Simulation summary

* wurtzite ZnO (space group P63mc), Mn on Zn's site: DFT (r2SCAN) unpaired-electron count n_unp at a net charge of +3 2, unpaired-electron count n_unp at a net charge of +2 3, unpaired-electron count n_unp at a net charge of +1 4, unpaired-electron count n_unp at a net charge of 0 5, m_loc(Mn), q = +3, PAW-sphere projection 1.89 Bohr magnetons, m_loc(Mn), q = +2, PAW-sphere projection 2.84 Bohr magnetons